First-principles data

compound, symmetry, case, functional, result
SiCO4, Cmmm, at a pressure of 3 GPa, PBE+D3(BJ), distance from silicon to the furthest atom in its first coordination sphere 1.671 angstrom; volumetric strain -3.946 %
ZrNb2TiSi4, Pmm2, at a pressure of 10 GPa, PBE, distance from silicon to the furthest atom in its first coordination sphere 2.950 angstrom; volumetric strain -6.326 %
Ca3SiSe, Imma, -2% (001) biaxial strain, r2SCAN, distance from silicon to the furthest atom in its first coordination sphere 3.023 angstrom; perpendicular strain ε⊥ along the (001) normal 1.760 %
ScVSi2, Pmn21, -, PBE, distance from silicon to the furthest atom in its first coordination sphere 2.981 angstrom
ordered BaSi1.5Ge0.5, Imm2, -1.5% uniaxial strain parallel to [010], PBEsol, distance from silicon to the furthest atom in its first coordination sphere 2.568 angstrom; mean ε_trans 0.458 %
HfSi2O6, C222, at 4 GPa, PBE, distance from silicon to the furthest atom in its first coordination sphere 1.619 angstrom; volumetric strain -3.775 %
Ti2NbVSi4, Pmmm, +3% (001) biaxial strain, PBE, distance from silicon to the furthest atom in its first coordination sphere 2.961 angstrom; perpendicular strain ε⊥ along the (001) normal -2.881 %
GeSi2N4, Pm, +1.6% (001) biaxial strain, PBE, distance from silicon to the furthest atom in its first coordination sphere 1.805 angstrom; perpendicular strain ε⊥ along the (001) normal -1.209 %
CoPtSi2, P2_1, +1.5% (010) biaxial strain, PBEsol, distance from silicon to the furthest atom in its first coordination sphere 3.122 angstrom; perpendicular strain ε⊥ along the (010) normal -1.903 %
beta-Y2Si2O7, C2/m, +1% uniaxial strain along [001], PBE, distance from silicon to the furthest atom in its first coordination sphere 1.650 angstrom; mean ε_trans -0.321 %
ordered Sn0.0625Si0.25Ge0.6875, Pm, +1% (010) biaxial strain, r2SCAN, distance from silicon to the furthest atom in its first coordination sphere 2.575 angstrom; perpendicular strain ε⊥ along the (010) normal -0.400 %
ordered Si0.5Ge2.5N4, Pm, -2.4% (001) biaxial strain, PBEsol, distance from silicon to the furthest atom in its first coordination sphere 1.760 angstrom; perpendicular strain ε⊥ along the (001) normal 2.035 %
SnSi5, P2_1/m, -1% (001) biaxial strain, r2SCAN, distance from silicon to the furthest atom in its first coordination sphere 2.589 angstrom; perpendicular strain ε⊥ along the (001) normal 0.514 %
YLuSi2O7, C2, -1.5% biaxial strain in the (001) plane, PBE, distance from silicon to the furthest atom in its first coordination sphere 1.647 angstrom; perpendicular strain ε⊥ along the (001) normal 1.635 %
SnSi5Ge6, C2, +1% (010) biaxial strain, PBEsol, distance from silicon to the furthest atom in its first coordination sphere 2.448 angstrom; perpendicular strain ε⊥ along the (010) normal -0.788 %
WGeSiO6, P2, +1.6% biaxial strain in the (010) plane, rev-vdW-DF2, distance from silicon to the furthest atom in its first coordination sphere 1.681 angstrom; perpendicular strain ε⊥ along the (010) normal -2.039 %
ordered Ge0.5Si2.5N4, Pm, +0.8% (001) biaxial strain, PBEsol, distance from silicon to the furthest atom in its first coordination sphere 1.766 angstrom; perpendicular strain ε⊥ along the (001) normal -0.605 %
ordered PtGe0.5Si0.5, Pmn2_1, -3% (001) biaxial strain, PBE, distance from silicon to the furthest atom in its first coordination sphere 2.645 angstrom; perpendicular strain ε⊥ along the (001) normal 3.292 %
Ta7WC6Si2, Cm, -0.8% uniaxial strain parallel to [001], PBE, distance from silicon to the furthest atom in its first coordination sphere 2.601 angstrom; mean ε_trans 0.277 %
HfGeSi2O8, Imm2, -1% (001) biaxial strain, PBEsol, distance from silicon to the furthest atom in its first coordination sphere 1.973 angstrom; perpendicular strain ε⊥ along the (001) normal 0.617 %
Ge2Si3, C2/m, -1% biaxial strain in the (001) plane, r2SCAN, distance from silicon to the furthest atom in its first coordination sphere 2.389 angstrom; perpendicular strain ε⊥ along the (001) normal 0.590 %
CoPtPd2Si4, Pm, -1% uniaxial strain along [010], PBEsol, distance from silicon to the furthest atom in its first coordination sphere 2.631 angstrom; mean ε_trans 0.413 %
ordered Sn0.5Si0.5O2, P2, +0.8% (010) biaxial strain, PBEsol, distance from silicon to the furthest atom in its first coordination sphere 1.651 angstrom; perpendicular strain ε⊥ along the (010) normal -0.819 %
Si6C5Ge, Cm, -1.5% (010) biaxial strain, PBEsol, distance from silicon to the furthest atom in its first coordination sphere 2.240 angstrom; perpendicular strain ε⊥ along the (010) normal 0.590 %